DFT results

Within r²SCAN, Sr2TiSnO6 (P4/mbm) is found to have a mean atomic volume of 12.6 Å3/atom.
Within GGA-PBE, the (11-20) surface of InGaNSb (R3m) (7.8 Å film) is found to have an IP of 4.28 eV.
The (100) surface of GeSiO4 (#113) (d_slab = 8.6 Å) was studied in vdW-DF-C09 (remark: doubtful: it includes the strain energy of another functional's geometry), where its surface formation energy equals 1.50 J m⁻².
Within PBE+D3(BJ), a 2D sheet of ZnCl2 (#137) (3 ML) is found to have a mean nearest-neighbour distance of 2.288 Å, a distance between the outermost atomic planes of 13.63 Å and a mean interlayer distance of 5.430 Å.